[BLYP] HfZrN in P3m1, (11-20) surface, 14.5 Å film: calculated band gap = 0.0 eV
[vdW-DF2] Pb4GeTe5 in I4: calculated band gap = 1.0 eV
[hybrid DFT (HSE06)] (0 1 0)-oriented BaO6Cl2 surface in Fdd2, 10.0 Å thick layer: calculated band gap = 7.1 eV
[LAK] 2H-tin(IV) sulfide: calculated band gap = 2.1 eV [measured: band gap 2.3 eV (hexagonal)]